First-principles data

r²SCAN predicts that the (010) surface of Pd3CuGa2 (Ibam) (13.1 Å film) has a mean nearest-neighbour (NN) spacing of 2.491 Å, a slab thickness between the outermost nuclei of 10.74 Å and a closest atom–atom distance of 2.464 Å.
HSEsol predicts that Ti₄Co₅Cu (P4/mmm) has a DOS within ~0.2 eV of EF of 0.561 states/eV per atom.
GGA-PBEsol gives Re at the Sn position in ilmenite-type CaSnO₃ (1 of 8 replaced) an energy of substitution of 1.91 eV.
r2SCAN+SOC gives the (110) face of CuAuSn (F4̄3m) (10.7 Å slab) an E_vac − EF of 4.63 eV.
HSE predicts that the (110) face of SnS₂ (I4̄2d) (10.1 Å slab) has a calculated minimum direct energy gap of 2.726 eV. As measured, bulk SnS2 (CdI2 type (C6), P-3m1) has a smallest direct gap of 2.88 eV (direct transition, optical absorption).
HISS predicts that the (100) surface of Ba2Mg6In (C2/m) (10.6 Å film) has an E_vac − EF of 2.73 eV.
PBEsol+DMFT predicts that the (110) face of IrCoCuAl (F4̄3m) (4.1 Å slab) has a long-time d-shell moment in the paramagnet (maximum over sites) of 1.687 μ_B and a max. d-shell μ_inst of 1.869 μ_B.
PET-MAD-S 1.6 (machine-learned potential) predicts that SrY₃Pd₄ (Cm) has a G_Hill of 24.20 GPa, a Hill-averaged Young's modulus of 64.76 GPa, a highest Γ-point phonon frequency of the simulation cell of 170.5 cm-1, an excess enthalpy over a mechanical mixture of Cmcm YPd and Cmcm SrPd of 36.68 meV per atom, a VRH Poisson's ratio of 0.338 and a polycrystalline longitudinal elastic wave velocity vl of 3.776 km s⁻¹.